HSE06 hybrid DFT run on Nb2BSb in P63/mmc finished: computed electronic band gap = 0.0 eV
r2SCAN meta-GGA run on PtAu2 in C2/m, +2.4% uniaxial strain along [100], other dimensions held finished: computed electronic band gap = 0.0 eV